Simulation summary

[DD-RSH-CAM] diamond (C), Cd at a substitutional site: distance from the Cd atom to its nearest neighbour, C (charge +2) = 1.92 Å, displacement of the Cd atom from the lattice site (charge +2) = 0.04 Å, distance from the Cd atom to its nearest neighbour, C (charge +1) = 1.92 Å, displacement of the Cd atom from the lattice site (charge +1) = 0.00 Å, distance from the Cd atom to its nearest neighbour, C (charge 0) = 1.89 Å, displacement of the Cd atom from the lattice site (charge 0) = 0.04 Å